Within hybrid DFT (HSE06), tetragonal In2Cu9Ge in I4/mmm, No. 139 (I4/mmm order with 67% unlike pairs) (remark: doubtful: it includes the strain energy of another functional's geometry) is found to have a ΔE relative to the P4/mmm configuration of 10.49 meV per atom. orthorhombic PbCa3Se4 in Imma, No. 74 was studied in hybrid DFT (HSE06), where its ΔE relative to the P4/mmm configuration equals 0.268 meV per atom. AuAgSn4 in R-3m was studied in DFT (PBEsol) (remark: doubtful: the cells may differ in a second way, such as a distortion that only some of them made, so their differences needn't come from the stated change), where its ΔE relative to the P4/mmm configuration equals -2.833 meV per atom. Within WC, tetragonal CuRu2Ti3 in I4/mmm, No. 139 (I4/mmm order with 67% unlike pairs) (remark: doubtful: it includes the strain energy of another functional's geometry) is found to have a ΔE relative to the P4/mmm configuration of 19.47 meV per atom. tetragonal AgZrHf in P4/nmm, No. 129 was studied in PET-MAD-S 1.6 (machine-learned potential), where its ΔE relative to the P4/mmm configuration equals -1.542 meV per atom. Within hybrid DFT (HSE06), tetragonal Sr4TeSe3 in I4/mmm, No. 139 is found to have a ΔE relative to the P4/mmm configuration of 2.462 meV per atom. LaAg2AlPb in I4mm (I4mm order with 100% unlike pairs) was studied in PET-MAD-S 1.6 (machine-learned potential), where its ΔE relative to the P4/mmm configuration equals -15.94 meV per atom. Within DFT (r2SCAN), tetragonal PdRu3Sc4 in I4_1/amd, No. 141 (remark: doubtful) is found to have a ΔE relative to the P4/mmm configuration of 0.112 meV per atom. orthorhombic BiPd6Pb in Amm2, No. 38 was studied in hybrid DFT (HSE06) (remark: doubtful: it includes the strain energy of another functional's geometry), where its ΔE relative to the P4/mmm configuration equals -1.127 meV per atom. Within hybrid DFT (HSE06), monoclinic PdPtFe6 in C2/m, No. 12 (C2/m order) (remark: doubtful: it includes the strain energy of another functional's geometry) is found to have a ΔE relative to the P4/mmm configuration of 0.945 meV per atom. Within MACE-MPA-0 (machine-learned potential), KAcCl4 in R-3m is found to have a ΔE relative to the P4/mmm configuration of 23.59 meV per atom. orthorhombic Pd2ZrMg in Cmmm, No. 65 was studied in MACE-MPA-0 (machine-learned potential), where its ΔE relative to the P4/mmm configuration equals 23.89 meV per atom. Within hybrid DFT (HSE06), orthorhombic Mg4La3Sr in Cmmm, No. 65 (remark: doubtful: it includes the strain energy of another functional's geometry) is found to have a ΔE relative to the P4/mmm configuration of -5.328 meV per atom. tetragonal NiFe2Hf3 in I4/mmm, No. 139 (I4/mmm order with 67% unlike pairs) was studied in hybrid DFT (HSE06) (remark: doubtful: it includes the strain energy of another functional's geometry), where its ΔE relative to the P4/mmm configuration equals 13.85 meV per atom. tetragonal In3NiCo2 in I4/mmm, No. 139 (I4/mmm order with 56% unlike pairs) was studied in MS1 (remark: doubtful: it includes the strain energy of another functional's geometry), where its ΔE relative to the P4/mmm configuration equals -22.86 meV per atom. tetragonal Zn3Zr2Hf in I4/mmm, No. 139 (I4/mmm order with 56% unlike pairs) was studied in optPBE-vdW (remark: doubtful: it includes the strain energy of another functional's geometry), where its ΔE relative to the P4/mmm configuration equals 0.128 meV per atom. tetragonal Al2GaCo3 in I4/mmm, No. 139 (I4/mmm order with 67% unlike pairs) was studied in WC (remark: doubtful: it includes the strain energy of another functional's geometry), where its ΔE relative to the P4/mmm configuration equals 2.393 meV per atom. orthorhombic SnCaS2 in Imma, No. 74 was studied in hybrid DFT (HSE06) (remark: doubtful: it includes the strain energy of another functional's geometry), where its ΔE relative to the P4/mmm configuration equals 22.55 meV per atom. Pd6AlSb in Amm2 was studied in optB88-vdW (remark: doubtful: it includes the strain energy of another functional's geometry), where its ΔE relative to the P4/mmm configuration equals 5.016 meV per atom. Within rMS-RPBEl, HfZrNb2Ga2 in P4/nmm (remark: doubtful: it includes the strain energy of another functional's geometry) is found to have a ΔE relative to the P4/mmm configuration of 0.449 meV per atom. tetragonal Fe3CrTa4 in I4/mmm, No. 139 (I4/mmm order with 42% unlike pairs) was studied in MS1 (remark: doubtful: it includes the strain energy of another functional's geometry), where its ΔE relative to the P4/mmm configuration equals -7.626 meV per atom.